- Cd2HgS4Sn [Pmm2, no. 25]: PBEsol+D3(BJ)+U (remark: doubtful) CBM effective mass 0.42 m_0
- ZnSiO3 (zinc metasilicate) [R3c, no. 161]: r2SCAN CBM effective mass 0.34 m_0
- B12AsP [R3m]: r2SCAN CBM effective mass 0.35 m_0
- GaTaO4 (gallium tantalate) [Cmmm, no. 65]: r2SCAN CBM effective mass 0.66 m_0
- CdMg4O6Zn [C2/m, no. 12]: PBEsol CBM effective mass 0.29 m_0
- HgAlSF [P3m1]: LDA CBM effective mass 0.34 m_0
- I6PbTlY [P312, no. 149]: PBEsol (remark: doubtful) CBM effective mass 1.50 m_0
- CN4Zr2 [P-3m1, no. 164]: vdW-DF CBM effective mass 0.78 m_0
- GeHfN2O [I4mm, no. 107]: r2SCAN CBM effective mass 0.20 m_0
- BaSb2O6 (barium antimonate) [C2/m, no. 12]: HSE06 CBM effective mass 0.44 m_0
- Ba3S8Sn2Sr [C2, no. 5]: HISS CBM effective mass 0.46 m_0
- Au2ClHRb4 [P2/m, no. 10]: r2SCAN CBM effective mass 0.54 m_0
- BaBeGeO4 [Cm, no. 8]: r2SCAN CBM effective mass 0.47 m_0
- CdHgMgTe3 [P3m1, no. 156]: GLLB-SC CBM effective mass 0.07 m_0
- Al4As3GaP2 [I-4m2, no. 119]: r2SCAN (remark: doubtful) CBM effective mass 0.33 m_0
- AlO4ScZn [R3m, no. 160]: TASK CBM effective mass 0.49 m_0
- BiCa2K2Sb [P4mm, no. 99]: AK13 (remark: doubtful) CBM effective mass 2.53 m_0
- InAl2P2As [Imm2]: SCAN+rVV10 CBM effective mass 0.33 m_0
- AlN6Sc2Y3 [P4/mmm, no. 123]: HLE17 CBM effective mass 0.31 m_0
- SrMgF4 [I41/a]: HISS CBM effective mass 0.54 m_0
- Al2MgSe4 [P-42m, no. 111]: LDA CBM effective mass 0.23 m_0
- Ba2PbSe4Sr [P2/m, no. 10]: PBEsol (remark: doubtful) CBM effective mass 0.43 m_0
- Cd2VO4 [C2/m]: HSE12 CBM effective mass 0.38 m_0
- Y3GaAl2N6 [P3m1]: PBEsol CBM effective mass 0.26 m_0